Calculated properties

Task: estimate the GGA-PBEsol result for the (110) face of MnFe in P4/mmm (5.1 Å thick film) (remark: doubtful).
Answer: specific surface energy 4.0 J m-2

Q: What does r²SCAN give for the (010) face of ordered Cd0.5Zn0.5Te in Cm (4.4 Å thick film)?
A: The specific surface energy is 0.2 J m-2.

Task: estimate the GGA-PBE result for a sheet of Mo3Se2S4.
Answer: mean 2D Young's modulus 116.3 N/m

Task: estimate the GGA-PBEsol result for a neutral vacancy on the N sublattice (site 3 of 4) in InGaAl2N4 in Pm (simulation box of 32 atoms).
Answer: mean radial displacement of the defect's first coordination shell (positive outward) -0.008 Å and maximum change in position of a host atom 0.385 Å

Task: estimate the r²SCAN result for the (110) face of ZnPb in Pm-3m (10.4 Å thick film) (remark: doubtful: it includes the strain energy of another functional's geometry).
Answer: specific surface energy 0.3 J m-2

Q: What does SCAN give for substitutional In on the Cd site in cadmium sulfide in I4/mmm (+3% (001) epitaxial strain, dopant fraction 1/16) (remark: doubtful: it includes the strain energy of another functional's geometry)?
A: The substitutional energy is 0.0 eV.

Q: What does GGA-PBEsol give for a neutral Al antisite on the Ga site (site 3 of 3) in ordered Ga1.5Al0.5O3 in Cm (simulation box of 30 atoms)?
A: The mean radial displacement of the defect's first coordination shell (positive outward) is -0.061 Å and the maximum change in position of a host atom is 0.064 Å.

Task: estimate the GGA-PBE result for Hf2NbTi3C6 in C2/m.
Answer: average DOS within approximately ±0.4 eV of the Fermi level 0.213 states/eV per atom

Q: What does GGA-PBE give for the (11-20) face of ordered Ge0.25Si0.75 in P3m1 (H-capped slab of thickness 15.6 Å)?
A: The surface energy referenced to the bulk and molecular H2 is 0.175 J m-2.

Q: What does PBE+D3(BJ) give for substitutional Cl on the S site in TaMoS2Se2 in P-6m2 (-3% biaxial strain in the (0001) plane (indexed on the ordered cell), 1 in 8)?
A: The average DOS within approximately ±0.4 eV of the Fermi level is 0.574 states/eV per atom.

Task: estimate the LDA result for substitutional P on the C site in 3C-germanium carbide (6.25% P substitution) (remark: doubtful).
Answer: net spin magnetisation per cell 0.000 Bohr magnetons and highest spin magnetic moment among all atomic sites 0.000 Bohr magnetons

Q: What does LDA give for the (11-20) face of rhombohedral germanium telluride (16.9 Å thick film)?
A: The ionisation energy is 5.0 eV.